Calculated properties

With r2SCAN, we obtain for Cr2NbWN4 in P3m1 (-0.8% biaxial strain in the (0001) plane) (remark: doubtful) a strain energy of 2.557 meV per atom.
With SevenNet-0 (machine-learned potential), we obtain for VCu2Ge in I4/mmm (+2% uniaxial strain along [110]) a strain energy of 2.973 meV per atom and a uniaxial tensile stress (negative in compression) of 3.478 GPa.
With PET-OMAD-S (machine-learned potential), we obtain for ordered Ga₀.₈Al₀.₂As₀.₄Sb₀.₆ in No. 44 (-1% biaxial strain in the (100) plane) a strain energy of 1.928 meV per atom and a mean in-plane stress (negative in compression) of -1.166 GPa.
With r2SCAN, we obtain for GePt₆Si₂ in No. 69 (+1.6% biaxial strain in the (001) plane) (remark: doubtful) a strain energy of 10.35 meV per atom.
Calculations on wakefieldite (yttrium vanadate) (-2% biaxial strain in the (100) plane) with PET-OMat-S (machine-learned potential) yield a strain energy of 10.87 meV per atom and a mean in-plane stress (negative in compression) of -6.633 GPa.
With LDA, we obtain for Cs2SiH6 in Fm-3m (+2% uniaxial strain along [001], other dimensions held) a strain energy of 0.486 meV per atom and a uniaxial tensile stress (negative in compression) of 0.688 GPa.
Calculations on a free-standing 2D crystal of titanium disulphide (+3% biaxial strain in its plane) with SevenNet-l3i5 (machine-learned potential) yield a strain energy of 15.94 meV per atom and an average in-plane stress σ2D (+ tensile, − compressive) of 2.368 N/m.
With PBEsol, we obtain for scheelite strontium tungsten oxide in No. 88 (-1.5% uniaxial strain along [110]) a strain energy of 1.124 meV per atom and a uniaxial tensile stress (negative in compression) of -1.483 GPa.